DFT results

HSE06 hybrid DFT run on hexagonal Y2CuGeBi (P63/mmc, #194), neutral V_Y, relative to the pure elements, supercell of 30 atoms (remark: doubtful: it includes the strain energy of another functional's geometry) finished: formation energy E_f = 4.53 eV
rev-vdW-DF2 run on hexagonal SnAsSe3 (P63mc, #186), two-dimensional structure, 3L finished: E_vac − E_F = 5.33 eV
optB88-vdW run on monoclinic CoGa2 (P21/m, #11), Al_Ga (11-fold site), 1/24 substitution finished: DOS near E_F (about ±0.4 eV) = 0.417 states/eV per atom
r2SCAN meta-GGA run on monoclinic KFeCr2O8 (C2/m, #12), neutral Fe_Cr, calculated in a cell of 36 atoms (remark: not the ground state) finished: total spin magnetic moment of the cell = 17 μB, maximum spin magnetic moment on a single atom = 3.964 μB
optB88-vdW run on trigonal Sr3Al3Ge2SbO14 (P321, #150), Sc_Sr, 1/6 substitution finished: total spin magnetic moment of the cell = 1 μB, maximum spin magnetic moment on a single atom = 0.290 μB
HSE06 hybrid DFT run on rhombohedral SrB2MnO6 (R-3, #148), neutral Mn_i, calculated in a cell of 40 atoms finished: calculated energy separation between the highest filled and lowest empty states = 1.421 eV, total spin magnetic moment of the cell = 19 μB, maximum spin magnetic moment on a single atom = 4.524 μB
HSE06 hybrid DFT run on Nb2Ru3Ni3Al4 (P1), neutral Ru-on-Ni antisite (site 2 of 3), 36-atom cell finished: DOS near E_F (about ±0.4 eV) = 0.331 states/eV per atom
DFT (PBEsol) run on monoclinic Ru3Rh2CoAl6 (C2/m, #12), Pd_Ru (site 1 of 2), 1/6 substitution finished: substitutional energy = -0.79 eV
HSE06 hybrid DFT run on cubic RuFeRhGa (1 1 0) surface (F-43m, #216), 4.2 Å slab finished: net magnetic moment μ = 1.32 μ_B/atom
DFT-LDA run on orthorhombic Cu3Ni3Sb2 (Fmmm, #69) (remark: doubtful: it includes the strain energy of another functional's geometry) finished: E_f = 0.07 eV atom⁻¹
r2SCAN meta-GGA run on Zn2PBr (P-4m2), neutral P-on-Zn antisite, 32-atom cell, from the pure elements finished: formation energy E_f = 2.00 eV
HSE06 hybrid DFT run on hexagonal Y3PdIn2Al3 (10-10) surface (P-62m, #189), 12.3 Å slab finished: DOS near E_F (about ±0.2 eV) = 0.481 states/eV per atom